Calculations on a neutral Te-on-Se antisite in Al2TeSe4 (I4/m) (28-atom cell, from the pure elements) with HSE06 hybrid DFT yield an E_f of 0.6 eV.
Calculations on a neutral Mo vacancy (V_Mo) (next to 6 S) in a sheet of Mo3S5Te (27-atom supercell, referenced to the pure elements) with HSE06 hybrid DFT (remark: doubtful: it includes the strain energy of another functional's geometry) yield an E_f of 8.1 eV.